Compound	Symmetry	Case	Theory	Electron effective mass [m_e]
monoclinic Ag3P11	Cm, No. 8	under biaxial strain of -1.5% in the (001) plane	SCAN	0.48
tetragonal carbon diselenide	P4_2/mnm, No. 136	sheared by +1.5% between the [110] and [001] axes	rev-vdW-DF2	1.24